Task: estimate the r2SCAN result for Hf4AuC2Sb in P-6m2.
Answer: worst-axis ρ_0λ 17.2 ×10⁻¹⁶ Ω m²

Task: estimate the r2SCAN result for tetragonal CaPd2F11 (calcium palladium fluoride) in I4/mcm, #140.
Answer: worst-axis ρ_0λ 123 ×10⁻¹⁶ Ω m² and spin polarisation of the current -99 %

Q: What does r2SCAN+rVV10 give for trigonal TlAgBiBr6 (thallium silver bismuth bromide) in P-31c, #163?
A: The worst-axis ρ_0λ is 55.1 ×10⁻¹⁶ Ω m².

Q: What does r2SCAN+rVV10 give for Nd5Bi3 in P63/mcm?
A: The worst-axis ρ_0λ is 40.1 ×10⁻¹⁶ Ω m².

Task: estimate the r2SCAN result for orthorhombic Sc2Pt3Si5 (scandium platinum silicide) in Ibam, #72.
Answer: worst-axis ρ_0λ 58.5 ×10⁻¹⁶ Ω m²

Q: What does r2SCAN give for orthorhombic Ta2NiSi (tantalum nickel silicide) in Amm2, #38?
A: The worst-axis ρ_0λ is 18.9 ×10⁻¹⁶ Ω m².

Q: What does r2SCAN give for hexagonal ZrTiAs2 (zirconium titanium arsenide) in P-6m2, #187?
A: The worst-axis ρ_0λ is 40.0 ×10⁻¹⁶ Ω m².

Task: estimate the r2SCAN result for rhombohedral Ca3Pd2Au7 intermetallic in R-3m, #166.
Answer: worst-axis ρ_0λ 21.3 ×10⁻¹⁶ Ω m²

Task: estimate the r2SCAN result for tetragonal HfZrIn2 intermetallic in P4/mmm, #123.
Answer: worst-axis ρ_0λ 16.2 ×10⁻¹⁶ Ω m²

Task: estimate the r2SCAN result for monoclinic Yb2RhOsO6 (ytterbium rhodium osmium oxide) in C2/m, #12.
Answer: worst-axis ρ_0λ 107 ×10⁻¹⁶ Ω m² and spin polarisation of the current -100 %

Task: estimate the r2SCAN result for orthorhombic Pd8Zn2Si (palladium zinc silicide) in Immm, #71.
Answer: worst-axis ρ_0λ 18.9 ×10⁻¹⁶ Ω m²

Task: estimate the r2SCAN result for ScZr5Au6 in Cm.
Answer: worst-axis ρ_0λ 41.0 ×10⁻¹⁶ Ω m² and spin polarisation of the current -6 %

Q: What does r2SCAN give for orthorhombic LuNiGa4 intermetallic in Cmcm, #63?
A: The worst-axis ρ_0λ is 26.7 ×10⁻¹⁶ Ω m².

Q: What does r2SCAN give for rhombohedral Zr3TiZn8 intermetallic in R3m, #160?
A: The worst-axis ρ_0λ is 18.4 ×10⁻¹⁶ Ω m² and the spin polarisation of the current is 1 %.

Task: estimate the r2SCAN result for monoclinic Sc8Co2In intermetallic in C2/m, #12.
Answer: worst-axis ρ_0λ 82.3 ×10⁻¹⁶ Ω m²

Q: What does r2SCAN+rVV10 give for orthorhombic Ba2AgHfSe5 (barium silver hafnium selenide) in Cmc21, #36?
A: The worst-axis ρ_0λ is 427 ×10⁻¹⁶ Ω m².